Calculated properties

Compound, Symmetry, System, Theory, Calculated direct band gap [eV], lab value
2H-SnS2, "P-3m1, no. 164", biaxially strained by -0.5% in the (0001) plane, HSE06@PBE, 2.688, "unstrained SnS2 (CdI2 type, P-3m1): smallest direct gap = 2.88 eV (single crystal, forbidden direct transitions, optical absorption)"
Sn2S3Se, Imm2, "+1.5% biaxial strain in the (001) plane, other dimensions held", HSE06@PBE, 1.559, -
WMoO6, P4/mmm, -, r2SCAN+rVV10, 0.531, -
rock salt CsCl, "Fm-3m, no. 225", biaxially strained by +2% in the (001) plane, GW (G0W0 from PBE), 7.527, unstrained CsCl (Pm-3m): band gap = 8.3 eV